Computed values

InGaZnO₄ (amorphous, low density, 4.75 g/cm³), Zn atom (bonded to 3 O; 2.95 Å from the defect) at interstitial H (charge -1; as a hydroxyl; nearest metals In at 2.7 Å, In at 2.8 Å, In at 2.8 Å, Ga at 2.8 Å and Ga at 2.9 Å) by HSE06 on r2SCAN geometries (remark: such values missed their lab check; a learned potential made the glass; it may ionize in a larger cell; metals trap two of the electrons, and in HSE06 such forms are almost never as stable as charge +1; includes a lasting rearrangement of the glass) → ⁶⁷Zn quadrupole coupling constant (C_Q) 49.7 MHz